Computed values

When Mg2B25 (P-4n2) is calculated with r²SCAN, the electron occupation of the 2p subshell per boron atom is 2.4 and the mean energy of the filled boron 2p states measured from the Fermi level is -5.03 eV.

When La2Cu2O2TeS (P4mm) is calculated with r²SCAN, the electron occupation of the 5d subshell per lanthanum atom is 1.3, the occupied La 5d band centre relative to the VBM is -4.20 eV, the electron occupation of the 4f subshell per lanthanum atom is 0.2, the occupied La 4f band centre relative to the VBM is -3.21 eV, the electron occupation of the 3d subshell per copper atom is 9.8 and the occupied Cu 3d band centre relative to the VBM is -2.38 eV.

We ran r²SCAN on Rh2AgSn4 (R-3m) and found that its electron occupation of the 5p subshell per tin atom is 2.5 and its mean energy of the filled tin 5p states measured from the Fermi level is -3.30 eV.

When Ba2MgZn5 (P1) is calculated with r²SCAN, the electron occupation of the 5p subshell per barium atom is 6.0, the mean energy of the filled barium 5p states measured from the Fermi level is -14.08 eV, the electron occupation of the 3d subshell per zinc atom is 10 and the mean energy of the filled zinc 3d states measured from the Fermi level is -7.35 eV.

We ran r²SCAN on YAcW2N6 (C2/c) and found that its electron occupation of the 4d subshell per yttrium atom is 1.3, its occupied Y 4d band centre relative to the VBM is -2.48 eV, its electron occupation of the 6d subshell per actinium atom is 1.2, its occupied Ac 6d band centre relative to the VBM is -2.49 eV, its electron occupation of the 5f subshell per actinium atom is 0.4 and its occupied Ac 5f band centre relative to the VBM is -1.89 eV.

We ran r²SCAN+rVV10 on C4H6CdO6 (P-1) and found that its electron occupation of the 2p subshell per oxygen atom is 4.9 and its occupied O 2p band centre relative to the VBM is -2.98 eV.

We ran r²SCAN on ThTc2 (P63/mmc) and found that its electron occupation of the 6d subshell per thorium atom is 2.9, its mean energy of the filled thorium 6d states measured from the Fermi level is -2.53 eV, its electron occupation of the 5f subshell per thorium atom is 0.6, its mean energy of the filled thorium 5f states measured from the Fermi level is -1.50 eV, its electron occupation of the 4d subshell per technetium atom is 6.0 and its mean energy of the filled technetium 4d states measured from the Fermi level is -2.32 eV.

We ran r²SCAN+rVV10 on Fr2KInAs2 (Ibam) and found that its electron occupation of the 3p subshell per potassium atom is 6.0, its occupied K 3p band centre relative to the VBM is -14.50 eV, its electron occupation of the 5s subshell per indium atom is 1.1, its occupied In 5s band centre relative to the VBM is -5.15 eV, its electron occupation of the 5p subshell per indium atom is 1.8 and its electron occupation of the 4s subshell per arsenic atom is 1.7.

When La6AgSe5 (C2/m) is calculated with r²SCAN+rVV10, the electron occupation of the 4d subshell per silver atom is 9.7, the mean energy of the filled silver 4d states measured from the Fermi level is -5.45 eV, the electron occupation of the 5d subshell per lanthanum atom is 2.2, the mean energy of the filled lanthanum 5d states measured from the Fermi level is -2.78 eV, the electron occupation of the 4f subshell per lanthanum atom is 0.2 and the mean energy of the filled lanthanum 4f states measured from the Fermi level is -2.50 eV.

We ran r²SCAN on LaNpSn6 (P4/mmm) and found that its electron occupation of the 5d subshell per lanthanum atom is 2.4, its mean energy of the filled lanthanum 5d states measured from the Fermi level is -3.00 eV, its electron occupation of the 4f subshell per lanthanum atom is 0.2, its mean energy of the filled lanthanum 4f states measured from the Fermi level is -1.18 eV, its electron occupation of the 6d subshell per neptunium atom is 2.6 and its mean energy of the filled neptunium 6d states measured from the Fermi level is -3.33 eV.

When CsOH·3H2O (P21/c) is calculated with r²SCAN+rVV10, the electron occupation of the 5p subshell per cesium atom is 6.0, the occupied Cs 5p band centre relative to the VBM is -6.17 eV, the electron occupation of the 2p subshell per oxygen atom is 5.1, the occupied O 2p band centre relative to the VBM is -2.61 eV, the electron occupation of the 1s subshell per hydrogen atom is 0.4 and the occupied H 1s band centre relative to the VBM is -5.99 eV.

We ran r²SCAN on PtIn6Ge2O9 (Fm-3m) and found that its electron occupation of the 4s subshell per germanium atom is 0.6, its occupied Ge 4s band centre relative to the VBM is -8.62 eV, its electron occupation of the 4p subshell per germanium atom is 1.0, its occupied Ge 4p band centre relative to the VBM is -5.69 eV, its electron occupation of the 2p subshell per oxygen atom is 4.9 and its occupied O 2p band centre relative to the VBM is -4.04 eV.